Within DFT-HSE06, Ir replacing Si (Ir$_{\mathrm{Si}}$) in α-quartz silicon(IV) oxide (defect charge -2, electron spin 1/2, point symmetry ~C1) is found to have a total net spin on iridium atoms of 0.80 electrons, a total net spin on oxygen atoms of 0.20 electrons and a total net spin on silicon atoms of 0.00 electrons.

Ir on Zn's site in wurtzite ZnO in P63mc (charge +2, spin 1/2, about Cs symmetry) was studied in PBEsol on HSE06 geometries (remark: sensitive to the k-mesh), where its total net spin on iridium atoms equals 0.45 electrons, its total net spin on oxygen atoms equals 0.39 electrons and its total net spin on zinc atoms equals 0.17 electrons.